With PBEsol, we obtain for ordered GaAlSTe0.5Se1.5 in P1, No. 1 a heat of formation of -0.7 eV atom⁻¹.
Calculations on RhIn2 in Fm-3m, No. 225 with r2SCAN yield a theoretical band gap of 0.0 eV.
Calculations on a Bi dopant on a Pt site (site 4 of 4) in a sheet of ordered PtS0.75Se1.25 (8.33% Bi substitution) with r2SCAN (remark: doubtful) yield a CBM depth below vacuum of 4.9 eV.
With HSE06, we obtain for the (10-10) surface of cesium calcium iodide (CsCaI3) in R-3c, No. 167 (5.0 Å thick film) a γ_surf of 0.1 J m-2.